{"compound": "Ni_Ti at the coincidence-site interface between C54 TiSi2(001) and bilayer graphene", "system": "substituting for Ti 1.6 Å from the interface plane, one solute atom per 0.59 nm², matched at 1:4 surface cells, rotated by 0.1°, graphene strained by -2.8% and -3.4%, with a the shortest axis and c the longest", "method": "r2SCAN+rVV10", "remark": "not checked against measurements; an idealized interface, with no sites tried inside the graphene", "segregation energy from substitutional solution in the TiSi2 bulk (negative when the solute is bound) [eV]": -1.48}